Computed values

Calculations on the product complex of the gas-phase protolysis Sc(acac)3 + HCl → Sc(acac)2Cl + Hacac (singlet; Hacac: acetylacetone (enol), acac: acetylacetonate) with ωB97M-V//ωB97X-D3(BJ) (remark: not checked against measurements) yield an enthalpy at 298 K relative to the separated reactants of -38.5 kJ/mol.
With PW6B95-D3(BJ)//ωB97X-D3(BJ), we obtain for an intermediate of the gas-phase protolysis SiH(N(CH3)2)3 + HI → SiHI(N(CH3)2)2 + HN(CH3)2 (singlet, whose only reacting bonds are the old Si-N and the new H-N) (remark: not checked against measurements) an enthalpy at 298 K relative to the separated reactants of -60.2 kJ/mol.
With ωB97M-V//ωB97X-D3(BJ), we obtain for the product-side complex on the gas-phase ligand-exchange pathway from Mo(CH3)Cl3 + Al(CH3)3 to Mo(CH3)2Cl2 + Al(CH3)2Cl (triplet) (remark: not checked against measurements) an enthalpy at 298 K relative to the separated reactants of -138.8 kJ/mol.
Calculations on the reactant complex of the gas-phase ligand exchange Pt(CH2CHCH2)2 + BH3 → PtH(CH2CHCH2) + BH2CH2CHCH2 (singlet) with PW6B95-D3(BJ)//ωB97X-D3(BJ) (remark: not checked against measurements) yield an enthalpy at 298 K relative to the separated reactants of -48.6 kJ/mol.
With r2SCAN-D4//ωB97X-D3(BJ), we obtain for the precursor complex in the gas-phase ligand metathesis of Ta(CH3)F4 with Al(CH3)3 giving Ta(CH3)2F3 and Al(CH3)2F (singlet) (remark: not checked against measurements) an enthalpy at 298 K relative to the separated reactants of -43.1 kJ/mol.
With r2SCAN-D4//ωB97X-D3(BJ), we obtain for the prereaction complex for gas-phase formation of Ti(OH)3Cl and HCl from Ti(OH)2Cl2 and H2O by protonolysis (singlet) (remark: not checked against measurements) an enthalpy at 298 K relative to the separated reactants of -40.9 kJ/mol.
Calculations on the reactant complex (RC) for the insertion reaction MoI4 + SiCl2 → Mo(SiCl2I)I3 in the gas phase (triplet) with r2SCAN-D4//ωB97X-D3(BJ) (remark: not checked against measurements) yield an enthalpy at 298 K relative to the separated reactants of -13.4 kJ/mol.
Calculations on the reactant complex of the gas-phase protolysis Al(CH3CH(CH3)O)(CH3)(OH) + H2O → Al(CH3CH(CH3)O)(OH)2 + CH4 (singlet) with r2SCAN-D4//ωB97X-D3(BJ) (remark: not checked against measurements) yield an enthalpy at 298 K relative to the separated reactants of -76.9 kJ/mol.
Calculations on the reactant complex of the gas-phase addition W((CH3)3CN)2(N(CH3)2)2 + CH3OH → W((CH3)3CNH)((CH3)3CN)(N(CH3)2)2(CH3O) (singlet) with PW6B95-D3(BJ)//ωB97X-D3(BJ) (remark: not checked against measurements) yield an enthalpy at 298 K relative to the separated reactants of -25.8 kJ/mol.
With r2SCAN-D4//ωB97X-D3(BJ), we obtain for the product complex of the gas-phase protolysis Ru(CH3)Cp(CO)2 + N2H4 → Ru(NH2NH)(CH3)(CO)2 + CpH (singlet) (remark: not checked against measurements) an enthalpy at 298 K relative to the separated reactants of 44.7 kJ/mol.
With ωB97M-V//ωB97X-D3(BJ), we obtain for the product complex of the gas-phase ligand exchange Nb((CH3)3CN)(N(CH3)2)3 + SiH2I2 → Nb((CH3)3CN)(N(CH3)2)2I + SiH2IN(CH3)2 (singlet) (remark: not checked against measurements) an enthalpy at 298 K relative to the separated reactants of -165.2 kJ/mol.
Calculations on the product-side complex on the gas-phase ligand-exchange pathway from TiHI3 + SiH4 to TiH2I2 + SiH3I (singlet) with r2SCAN-D4//ωB97X-D3(BJ) (remark: not checked against measurements) yield an enthalpy at 298 K relative to the separated reactants of 90.6 kJ/mol.
With PW6B95-D3(BJ)//ωB97X-D3(BJ), we obtain for the product-side complex on the gas-phase ligand-exchange pathway from RhCl(PF3)2 + SiH(CH3)3 to RhH(PF3)2 + SiCl(CH3)3 (singlet) (remark: not checked against measurements) an enthalpy at 298 K relative to the separated reactants of -103.8 kJ/mol.
With ωB97M-V//ωB97X-D3(BJ), we obtain for the reactant complex of the gas-phase protolysis ScCp3 + N2H4 → Sc(NH2NH)Cp2 + CpH (singlet) (remark: not checked against measurements) an enthalpy at 298 K relative to the separated reactants of -65.9 kJ/mol.
With ωB97M-V//ωB97X-D3(BJ), we obtain for the product complex of the gas-phase ligand exchange TiF4 + SiCl(CH3)3 → TiClF3 + SiF(CH3)3 (singlet) (remark: not checked against measurements) an enthalpy at 298 K relative to the separated reactants of -43.7 kJ/mol.
Calculations on the reactant complex for gas-phase abstraction from Pt(CH3)2(CO)2 by atomic chlorine to give Pt(CH2)(CH3)(CO)2 and HCl (doublet) with PBE0-D3(BJ)//ωB97X-D3(BJ) (remark: not checked against measurements) yield an enthalpy at 298 K relative to the separated reactants of -103.3 kJ/mol.